binary-encounter-Bethe (BEB) theory on Hartree-Fock orbitals with an ωB97M-V threshold predicts that gaseous SbCl3(NHMe2) (name: trichloro(dimethylamine)antimony) (remark: not checked against measurements) has a peak position of the electron-impact ionization cross section of 70 eV.
binary-encounter-Bethe (BEB) theory on G0W0 levels//ωB97X-D3(BJ) gives gaseous Te(NMe2) (name: (dimethylamido)tellurium) (remark: not checked against measurements) a peak position of the electron-impact ionization cross section of 62 eV.
binary-encounter-Bethe (BEB) theory on G0W0 levels//ωB97X-D3(BJ) gives gaseous In(allyl) (name: (allyl)indium) (remark: not checked against measurements; a structure keeps a stray imaginary mode) a peak position of the electron-impact ionization cross section of 68 eV.
binary-encounter-Bethe (BEB) theory on Hartree-Fock orbitals with an ωB97M-V threshold predicts that gaseous SbMe2(NEt2) (name: (diethylamido)dimethylantimony) (remark: not checked against measurements) has a peak position of the electron-impact ionization cross section of 70 eV.
binary-encounter-Bethe (BEB) theory on G0W0 levels//ωB97X-D3(BJ) gives gaseous BMe (name: methylboron) (remark: not checked against measurements) a peak position of the electron-impact ionization cross section of 66 eV.
binary-encounter-Bethe (BEB) theory on G0W0 levels//ωB97X-D3(BJ) predicts that gaseous InCl2(dmp) (name: dichloro(3-dimethylaminopropyl)indium) (remark: not checked against measurements) has a peak position of the electron-impact ionization cross section of 73 eV.
binary-encounter-Bethe (BEB) theory on G0W0 levels//ωB97X-D3(BJ) predicts that gaseous GaMe2(OAc) (name: (acetato)dimethylgallium) (remark: not checked against measurements) has a peak position of the electron-impact ionization cross section of 82 eV.
binary-encounter-Bethe (BEB) theory on G0W0 levels//ωB97X-D3(BJ) gives gaseous GeEt (name: ethylgermanium) (remark: not checked against measurements) a peak position of the electron-impact ionization cross section of 60 eV.
binary-encounter-Bethe (BEB) theory on G0W0 levels//ωB97X-D3(BJ) gives gaseous Ga(vinyl) (name: vinylgallium) (remark: not checked against measurements) a peak position of the electron-impact ionization cross section of 68 eV.
binary-encounter-Bethe (BEB) theory on G0W0 levels//ωB97X-D3(BJ) predicts that gaseous InBr (name: indium monobromide) (remark: not checked against measurements) has a peak position of the electron-impact ionization cross section of 60 eV.
binary-encounter-Bethe (BEB) theory on G0W0 levels//ωB97X-D3(BJ) gives gaseous GeCl(NH2)3 (name: triaminochlorogermane) (remark: not checked against measurements) a peak position of the electron-impact ionization cross section of 72 eV.
binary-encounter-Bethe (BEB) theory on G0W0 levels//ωB97X-D3(BJ) predicts that gaseous GaHEt (name: ethylhydridogallium) (remark: not checked against measurements) has a peak position of the electron-impact ionization cross section of 68 eV.